formula  case  theory  remark  nuclear quadrupole coupling constant C_Q of ⁷¹Ga [MHz]
Ga2O3 (amorphous)  Ga atom (bonded to 6 O at 1.93 to 2.08 Å), sample 8, generated by quenching, no defect introduced  LAK on r²SCAN geometries  such values missed their lab check; a learned potential made the glass  -7.7